Computed values

r2SCAN meta-GGA predicts that ZnNi₂Si (space group Fm3̄m) has a real part ε1 of the complex permittivity for 633 nm light of -0.72 and an imaginary part of the dielectric function at 633 nm of 7.1.
r2SCAN meta-GGA gives Sc₄SbTe₂Se (space group P2/m) a real part ε1 of the complex permittivity for 633 nm light of 3.4 and an imaginary part of the dielectric function at 633 nm of 7.2.
r2SCAN meta-GGA gives Co3Ru (space group P-6m2) a real part ε1 of the complex permittivity for 633 nm light of -18 and an imaginary part of the dielectric function at 633 nm of 42.
r2SCAN meta-GGA gives Ni₃SrB (space group Imma) a real part ε1 of the complex permittivity for 633 nm light of -5.7 and an imaginary part of the dielectric function at 633 nm of 20.
r2SCAN meta-GGA gives WTiHf (space group Imma) a real part ε1 of the complex permittivity for 633 nm light of 7.6 and an imaginary part of the dielectric function at 633 nm of 23.
r2SCAN meta-GGA gives Al₇PdCa₂ (space group P4̄m2) a real part ε1 of the complex permittivity for 633 nm light of -0.36 and an imaginary part of the dielectric function at 633 nm of 28.
r2SCAN meta-GGA predicts that ZrTiBi (space group Cmcm) has a real part ε1 of the complex permittivity for 633 nm light of 3.2 and an imaginary part of the dielectric function at 633 nm of 20.
r2SCAN meta-GGA predicts that Rh3Ir2Pd (space group P4/mmm) has a real part ε1 of the complex permittivity for 633 nm light of -34 and an imaginary part of the dielectric function at 633 nm of 34.